Computed values

According to r²SCAN+rVV10, the reaction MeOH → OMe* + H* (dissociative adsorption) on bare α-quartz SiO2(0001), closed by siloxane bridges (1.44 nm² cell) (remark: the saddle covers only part of the step; the saddle may be that of another motion; charges from the smooth valence density) has a Bader charge QB (reacting Si, TS) of 3.23 e and a Bader charge QB (reacting H, TS) of 0.68 e.

At the r²SCAN+rVV10 level, the reaction Mo(CO)6 → MoC6O6(NH2)* (in which the surface's Si-N bond parts, with what it took from the surface in brackets) on NH2/NH-terminated amorphous Si3N4 (4.3 NH2/nm², 4.3 NH/nm²) (1.16 nm² supercell) (remark: one patch of a glass that a learned potential made; the slab has a lower form) shows a partial charge of the reacting Si atom at the transition state from Bader analysis of 3.20 e, a partial charge of the reacting N atom at the transition state from Bader analysis of -1.21 e, a partial charge of the reacting C atom at the transition state from Bader analysis of 0.88 e and a partial charge of the reacting O atom at the transition state from Bader analysis of -1.35 e.